DFT results

According to r²SCAN+U, MnTc(BO3)2 (R-3, rhombohedral) has a ρ of 4.60 g/cc.

According to GGA-PBE, tetragonal palladous oxide (P42/mmc, tetragonal) has a ρ of 7.88 g/cc, a cohesive energy (E_coh) of 3.87 eV atom⁻¹ and a N(EF) of 0.26 per eV per atom. In the lab, it shows a density of 8.3 g/cm³ and a cohesive energy of 741 kJ/mol (heats of formation).